Computed values

Q: What does PBEsol ΔSCF on r²SCAN+rVV10 geometries give for an O atom (in C9H17HfN2O3; bonded to O and C; accepting an H bond from O) of the adsorbed product of the step O-Hf(C5H5)(NMe2)2* + O3 → O-Hf(C5H5)(NMe2)(NMeCH2-OOOH)* (earlier: HfCp(NMe2)3 binds at O-H and loses NMe2 as HNMe2) on OH-terminated α-cristobalite SiO2(101) bearing 4.9 single Si–OH groups per square nanometer (adsorbate coverage of 0.61 per nm²) (remark: its lab check passed, but had no case like this; the product may have lower forms; less sure, as electrons probably drifted into a level that the hole pulls down)?
A: The core-level O 1s binding energy (from the vacuum level of the adsorbate-free surface, calibrated to one measured line) is 539.21 eV and the core-level O 1s binding-energy shift (relative to the substrate's own line) is 1.27 eV.

Q: What does PBEsol ΔSCF on r²SCAN+rVV10 geometries give for a surface O atom (bonded to H and 2 Hf, and to Hf of the adsorbate; donating an H bond to O; 0.9 Å below the adsorbate-free surface's top heavy atom) beside the adsorbed product of the step N-H* + HfCl4 → N-HfCl3* + HCl on aminated (001) surface of monoclinic HfO2 with 3.8 bridging NH2 and 3.8 bridging OH groups per nm² (adsorbate coverage of 0.95 per nm²) (remark: its lab check passed, but had no case like this; the surface is metastable, as it has a lower form; the product may have lower forms)?
A: The core-level O 1s binding energy (from the vacuum level of the adsorbate-free surface, calibrated to one measured line) is 536.36 eV and the core-level O 1s binding-energy shift (relative to the substrate's own line) is 1.55 eV.

Q: What does HSE06 ΔSCF on r²SCAN+rVV10 geometries give for a surface O atom (bonded to 2 Al, and to Si of the adsorbate; accepting an H bond from O; 0.2 Å above the adsorbate-free surface's top heavy atom) beside the adsorbed product of the step O-H* + SiMe3Cl → O-SiMe3* + HCl on hydroxylated α-Al2O3(0001), with 15.3 bridging OH per nm² (coverage 0.73 per nm²) (remark: its lab check passed, but had no case like this; the product may have lower forms)?
A: The core-level O 1s binding energy (from the vacuum level of the adsorbate-free surface, calibrated to one measured line) is 534.83 eV and the core-level O 1s binding-energy shift (relative to the substrate's own line) is 0.67 eV.